First-principles data

With r²SCAN+U, we obtain for CaMnO2 (P21/m) an energy above hull (E_hull) of 23 meV atom⁻¹ and a density ρ of 4.28 g cm⁻³.
With r2SCAN, we obtain for As2Hf2Ni (P63/mmc) an imaginary dielectric function ε_2 (interband only) at 3 eV of 15 and an imaginary dielectric function ε_2 (interband only) at 5 eV of 10.
With r²SCAN+rVV10 shifted to the HSE06 gap, we obtain for C22H40N4 (P-1) a computed absorption onset energy minus bandgap of 0.02 eV, a direct absorption onset at α = 10 μm⁻¹ of 3.06 eV, an α_direct at λ = 589 nm of 0.00 per μm and an ideal solar cell efficiency η (thickness L = 0.5 μm, direct absorption) of 5.9 %.
With r²SCAN+rVV10 shifted to the HSE06 gap, we obtain for CdSeTeZn (I212121) a long-wavelength limit of the optical refractive index n_∞ of 2.62, a high-frequency dielectric constant of 6.87, a real refractive index (589 nm) of 2.87, a long-wavelength birefringence of 0.014, a birefringence Δn at 589 nm of 0.024 and a direct absorption onset at α = 1 μm⁻¹ of 1.70 eV.
Calculations on CNP2Ti4 (P-3m1) with r2SCAN yield a mean Bader atomic volume of titanium of 8.7 Å3, a mean Bader atomic volume of carbon of 13.5 Å3, a mean Bader atomic volume of phosphorus of 19.3 Å3 and a mean Bader atomic volume of nitrogen of 12.2 Å3.
Calculations on CHfSnTi2 (P4/mmm) with r2SCAN yield a R at λ = 450 nm of 42 %, a R at λ = 550 nm of 49 %, a R at λ = 633 nm of 46 % and a R at λ = 650 nm of 45 %.
With r2SCAN, we obtain for RbK(O2)2 (C2/m) a nearest-neighbour spacing d(O–O) of 1.33 angstrom, a closest K–O contact distance of 2.72 angstrom and a closest Rb–O contact distance of 2.80 angstrom.
With r²SCAN+rVV10, we obtain for Br2Cs2GeI2 (I4/mmm) an energy above hull (E_hull) of 54 meV atom⁻¹, a cohesive energy of 2.92 eV per atom, a density ρ of 4.13 g cm⁻³ and a spin-orbit-corrected formation energy per atom of -1.270 eV per atom.